Computed values

Within r²SCAN, Pd₃Fe [I4/mmm] is found to have a length of lattice vector a of 3.882 angstrom, a unit-cell edge length c of 7.640 angstrom, a D_calc of 10.82 g/cm^3 and an average nearest-neighbor distance ⟨dNN⟩ of 2.723 angstrom.
SiC₂N₄ [Pn3̄m] (under an applied pressure of 2 GPa) was studied in r²SCAN, where its length of lattice vector a equals 6.603 angstrom, its D_calc equals 1.247 g/cm^3, its average nearest-neighbor distance ⟨dNN⟩ equals 1.262 angstrom, its shortest bond length from N to its first coordination sphere equals 1.196 angstrom, its d_max from N to its first coordination shell equals 1.196 angstrom and its volume change equals -1.724 %.